Calculated properties

CCSD(T)//ωB97X-D3(BJ) gives the ion-pair process e⁻ + RhCl(CO)3 → [RhCl(CO)2]⁻ + [CO]⁺ + e⁻ (gas phase) (remark: not checked against measurements) a reaction threshold energy from thermochemistry at 0 K of 13.03 eV.